{"compound": "DyCo0.5Ru0.5Si", "space_group": "Pnma, no. 62", "system": "random solid solution", "method": "DFT-r2SCAN", "mean sizes of spin moments in atomic spheres without 4f moments (Co) [μB]": 0.77}